First-principles data

crystal, system, theory, remark, net s spin on the atom (in its PAW sphere) [electrons], net p spin on the atom (in its PAW sphere) [electrons], net d spin on the atom (in its PAW sphere) [electrons]
amorphous InGaZnO4 (a-InGaZnO4), "In atom (neighbours O at 2.09, 2.11, 2.12, 2.13 and 2.15 Å; nearest metal Ga at 2.93 Å; 2.5 Å from the defect) at an O vacancy (charge +1; the missing O was bonded to 1 In, 1 Ga and 2 Zn; nearest metals Ga at 1.9 Å, Zn at 2.0 Å, In at 2.5 Å, Zn at 2.6 Å and Zn at 3.3 Å)", LAK on r2SCAN geometries, a learned potential made the glass; it may ionize in a larger cell; this form is never the stable one in HSE06, 0.006, 0.002, 0.003